DFT results

clean Pt(111) vs. amorphous SiO2 with 4.1 OH/nm², initial uptake of MoCl5 after the inhibitor trimethoxy(propyl)silane (100 Pa; a full layer wherever it stays), precursor pressure of 10 Pa; transition-state theory on optB88-vdW//r2SCAN+rVV10 (no better than guessing on published processes) (remark: r2SCAN+rVV10 missed its lab check on sticking probabilities; first steps on ideal surfaces, not a film's selectivity; one patch of a glass that a learned potential made; the slab has a lower form; this approach missed its lab check on selectivity; uptake on Pt(111) is rough; uptake on SiO2 may be too low); orders of magnitude by which uptake on Pt(111) is faster than on SiO2 at 250 °C: 21.3; orders of magnitude by which uptake on Pt(111) is faster than on SiO2 at 400 °C: 17.4